## InLaO3 (space group Cmcm)
r2SCAN results
formation energy: -2.73 eV/atom

## Tl3Cs2I5Br2 (space group Pmmm)
HSE06 results
calculated least direct gap: 1.86 eV

## ordered Rb0.75Li0.25BeAs (space group P-3m1)
r2SCAN+rVV10 results
bulk modulus: 44 GPa

## TaRbF6 (space group Cmcm)
r2SCAN results
formation energy: -3.48 eV/atom

## TiN2 (space group I4/mcm)
PBE results
magnetic moment: 0.00 μB/atom

## CrCs2Se2 (space group Immm)
r2SCAN results
largest atomic moment: 3.53 μB
magnetisation: 0.00 T
lead of parallel spins over the best other order: -1 meV per magnetic atom

## ScLiCs2Cl6 (space group R-3m)
r2SCAN+rVV10 results
bulk modulus: 24 GPa

## In2BaAs2 (space group R-3m)
r2SCAN results
density: 5.65 g/cm³
energy above competing phases: -14 meV/atom
cohesive energy: 3.32 eV/atom
states at Fermi level: 0.00 per eV per atom